At the DFT-r2SCAN level, Cs$_2$KCrH$_6$ (Fm$\bar{3}$m) shows a conduction-band density-of-states effective mass of 5.0 m_0, a N$_c$ at 300 K of 2.8e+20 cm^-3, a spacing of the two lowest conduction bands in the spin channel of the CBM of 0.11 eV, a m*$_{DOS}$,h of 39 m_0, a 300 K effective density of valence-band states N$_V$ of 6.1e+21 cm^-3 and a splitting between the top valence band and the next same-spin band of 0.00 eV.
At the r2SCAN+rVV10 level, C$_{14}$H$_{10}$F$_6$N$_6$ (C2/c) shows a conduction-band density-of-states effective mass of 5.6 m_0, a N$_c$ at 300 K of 3.3e+20 cm^-3, an energy difference between the first and second conduction bands of 0.03 eV, a m$_h$ of 3.8 m_0, a m*$_{DOS}$,h of 5.3 m_0 and a 300 K effective density of valence-band states N$_V$ of 3.1e+20 cm^-3.
At the r2SCAN+U level, ZnFeO(AsO4) (P212121) shows a conduction-band density-of-states effective mass of 39 m_0, a N$_c$ at 300 K of 6e+21 cm^-3, a spacing of the two lowest conduction bands in the spin channel of the CBM of 0.00 eV, a m$_h$ of 14 m_0, a m*$_{DOS}$,h of 15 m_0 and a 300 K effective density of valence-band states N$_V$ of 1.4e+21 cm^-3.
At the r2SCAN+rVV10 level, WMo$_3$Se$_2$S$_6$ (P$\bar{6}$m2) shows a conduction-band density-of-states effective mass of 2.0 m_0, a N$_c$ at 300 K of 7.3e+19 cm^-3, an energy difference between the first and second conduction bands of 0.00 eV, a m$_h$ of 0.92 m_0, a m*$_{DOS}$,h of 0.83 m_0 and a 300 K effective density of valence-band states N$_V$ of 1.9e+19 cm^-3.
According to DFT-r2SCAN, AuCrS2 (R-3m) has a conduction-band density-of-states effective mass of 2.1 m_0, a N$_c$ at 300 K of 7.7e+19 cm^-3, a spacing of the two lowest conduction bands in the spin channel of the CBM of 0.54 eV, a m$_h$ of 0.68 m_0, a m*$_{DOS}$,h of 1.1 m_0 and a 300 K effective density of valence-band states N$_V$ of 3e+19 cm^-3.
According to DFT-r2SCAN, scheelite-type NaNdMo$_2$O$_8$ has a conduction-band density-of-states effective mass of 3.8 m_0, a N$_c$ at 300 K of 1.8e+20 cm^-3, an energy difference between the first and second conduction bands of 0.28 eV, a m$_h$ of 3.5 m_0, a m*$_{DOS}$,h of 6.6 m_0 and a 300 K effective density of valence-band states N$_V$ of 4.2e+20 cm^-3.
According to r2SCAN+rVV10, wurtzite CdS (P63mc) has a conduction-band density-of-states effective mass of 0.16 m_0, a N$_c$ at 300 K of 1.6e+18 cm^-3, an energy difference between the first and second conduction bands of 1.50 eV, a m$_h$ of 1.2 m_0, a m*$_{DOS}$,h of 1.9 m_0 and a 300 K effective density of valence-band states N$_V$ of 6.7e+19 cm^-3. Measurements on CdS (P63mc) find a hole mass of 0.8 m_e (density-of-states).
At the DFT-r2SCAN level, Bi$_3$OsO$_7$ (P2$_1$) shows a conduction-band density-of-states effective mass of 1.3 m_0, a N$_c$ at 300 K of 3.9e+19 cm^-3, a spacing of the two lowest conduction bands in the spin channel of the CBM of 0.00 eV, a m$_h$ of 0.69 m_0, a m*$_{DOS}$,h of 1.8 m_0 and a 300 K effective density of valence-band states N$_V$ of 6.2e+19 cm^-3.